## ordered In₀.₅Al₀.₅WO₄ (P-3m1)
DFT-PBEsol results
lowest ω_opt(Γ) (< 0 if imaginary): 31.78 cm-1
ε_∞ (isotropic average): 3.494
photon energy at which the absorption coefficient reaches 10 μm⁻¹: 3.883 eV
R at 589 nm: 13.62 %
index of refraction at 589 nm: 2.170
imaginary refractive index (589 nm): 0.000

## C12H20CoN2O12 (C2/m), at 1.5 GPa
rVV10 results
lowest ω_opt(Γ) (< 0 if imaginary): -199.4 cm-1

## ordered Cd₀.₇₅Mg₀.₂₅Se₀.₆₂₅Te₀.₃₇₅ (P3m1)
PET-OMAD-S (machine-learned potential) results
lowest ω_opt(Γ) (< 0 if imaginary): 15.89 cm-1

## Hg2PoTe (P4/mmm), +3% uniaxial strain along [110]
DFT-PBEsol results
lowest ω_opt(Γ) (< 0 if imaginary): 13.05 cm-1

## Zr6NO (R-3)
PET-OMat-S (machine-learned potential) results
lowest ω_opt(Γ) (< 0 if imaginary): 108.6 cm-1

## layered CrLiO₂ (R-3m), ε_[0001] = +1.6%, uniaxial
rigid-ion Morse (force field) results
remark: not the ground state
lowest ω_opt(Γ) (< 0 if imaginary): 238.9 cm-1

## La4SbP2S (P2/m)
DFT-PBEsol results
lowest ω_opt(Γ) (< 0 if imaginary): 79.09 cm-1

## ordered Al₀.₅Ga₀.₅SbO₄ (Cm)
MACE-MPA-0 (machine-learned potential) results
lowest ω_opt(Γ) (< 0 if imaginary): 111.8 cm-1

## AgNiCo (P3m1)
EAM (force field) results
lowest ω_opt(Γ) (< 0 if imaginary): 74.66 cm-1

## Al₄CuAgPtNi (Pmm2)
SevenNet-l3i5 (machine-learned potential) results
lowest ω_opt(Γ) (< 0 if imaginary): 64.16 cm-1

## ZnCd₂Se₂Te (P3m1)
MACE-MPA-0 (machine-learned potential) results
lowest ω_opt(Γ) (< 0 if imaginary): 32.41 cm-1

## ordered AlP₀.₆As₀.₄ (C2)
MACE-MPA-0+D3(BJ) (machine-learned potential) results
lowest ω_opt(Γ) (< 0 if imaginary): 125.4 cm-1

## Pt₁₀Pd₄CoFe (C2/m)
PET-OMat-S (machine-learned potential) results
lowest ω_opt(Γ) (< 0 if imaginary): 45.54 cm-1

## InPt₆Ni (P4/mmm)
PET-OMat-S (machine-learned potential) results
lowest ω_opt(Γ) (< 0 if imaginary): 67.14 cm-1

## ordered Mg₀.₂₅Hg₀.₇₅S₀.₂₅Te₀.₇₅ (R3m)
DFT-PBEsol results
lowest ω_opt(Γ) (< 0 if imaginary): 15.27 cm-1

## Al₂Co₃Fe (P4/mmm)
DFT-PBEsol results
lowest ω_opt(Γ) (< 0 if imaginary): 158.7 cm-1

## SnCoCuSe₄ (Imma)
PET-OMat-S (machine-learned potential) results
lowest ω_opt(Γ) (< 0 if imaginary): 55.20 cm-1

## Au₆NiPd (I4/mmm)
PET-OMat-S (machine-learned potential) results
lowest ω_opt(Γ) (< 0 if imaginary): 64.63 cm-1

## Al₆Co (R-3m)
EAM (force field) results
lowest ω_opt(Γ) (< 0 if imaginary): 55.42 cm-1

## V₅Nb (Cmmm)
MACE-MPA-0 (machine-learned potential) results
lowest ω_opt(Γ) (< 0 if imaginary): 137.4 cm-1

## Co₄CP (Fddd)
PET-OMat-S (machine-learned potential) results
lowest ω_opt(Γ) (< 0 if imaginary): -225.5 cm-1

## C₆H₂₂Br₄N₂Sn (P-1), under 2 GPa pressure
PET-MAD-S 1.6+D3(BJ) (machine-learned potential) results
lowest ω_opt(Γ) (< 0 if imaginary): 47.41 cm-1

## LaSeCl (Pmmn)
rev-vdW-DF2 results
lowest ω_opt(Γ) (< 0 if imaginary): -35.45 cm-1

## CS2 (P42/mnm), +2.25% biaxial strain in the (001) plane, other dimensions held
r²SCAN+D3(BJ) results
lowest ω_opt(Γ) (< 0 if imaginary): 48.75 cm-1